SrTe3 in P-421m, (100) surface, 15.5 Å film / vdW-DF3-opt1 (remark: doubtful: it includes the strain energy of another functional's geometry) / surface energy: 0.3 J/m²
(110) GeIn₂Te surface in No. 122, 9.0 Å film / DFT-PBEsol / surface energy: 0.4 J/m²